luzonite-type InGa3P4 by HSE06 hybrid DFT → theoretical least direct gap 2.04 eV, theoretical band gap with spin-orbit coupling 2.00 eV, density 4.30 g/cm³, energy above competing phases 24 meV/atom
orthorhombic K3InP2 (Ibam) by HSE06 hybrid DFT → electronic permittivity 5.59, lowest optical vibration at Γ 54 cm⁻¹, highest vibration at Γ, with the longitudinal shift 286 cm⁻¹
Pu2Cu17 (R-3m) by r2SCAN meta-GGA → density 10.07 g/cm³, energy above competing phases 11 meV/atom, cohesive energy 3.86 eV/atom, states at Fermi level 0.55 per eV per atom
hexagonal Dy2Sc (P6_3/mmc) by r2SCAN, with independent particles → film's extinction coefficient k at 365 nm 2.69, film's refractive index n at 365 nm 1.68
rhombohedral Mg3Rh4Cd(11-23) slab (R-3m) by r2SCAN meta-GGA → work function 4.17 eV
cubic In7AlAs8(331) slab (F-43m) by r2SCAN+rVV10 (remark: may be polar) → surface energy 0.88 J/m²
rhombohedral TlGe3SbTe5 (R3m) by r2SCAN+rVV10 → energy of formation -0.11 eV per atom
hexagonal LaPd2In (P6_3/mmc) by r2SCAN meta-GGA → phonon-limited resistivity at 300 K along the best direction 15.96 μΩ cm
monoclinic LaSe2 (P2_1/c), temperature: 300 by HSE06 hybrid DFT → lattice thermal conductivity in its best direction at 300 K by the Boltzmann equation in HSE06 2.44 W/(m K), mean lattice thermal conductivity with one isotope of each element at 300 K by the Boltzmann equation in HSE06 2.36 W/(m K), share of the heat-carrying phonons' scattering that is by four-phonon collisions at 300 K by the Boltzmann equation in HSE06 7.8 %, free path beyond which half of the heat is carried at 300 K by the Boltzmann equation in HSE06 14.5 nm, lattice thermal conductivity along a at 300 K by the Boltzmann equation in HSE06 2.42 W/(m K), lattice thermal conductivity along b at 300 K by the Boltzmann equation in HSE06 2.44 W/(m K)
rhombohedral Pd4Au3 (R-3m) by DFT (PBEsol) → density 15.44 g/cm³, energy above competing phases 73 meV/atom, states at Fermi level 1.32 per eV per atom
Ca2(O2)F2 (C2/m) by r2SCAN meta-GGA → density 3.18 g/cm³, energy above competing phases 5 meV/atom, cohesive energy 5.13 eV/atom
orthorhombic LiSrAs(100) slab (Pnma) by r2SCAN+rVV10 → surface energy 0.90 J/m²